Computed values

PBE0-1/3+SOC gives InBiTe2 [R3m] a calculated width of the largest electronic gap close to E_F of 1.059 eV and a calculated HOMO-LUMO gap of 1.059 eV.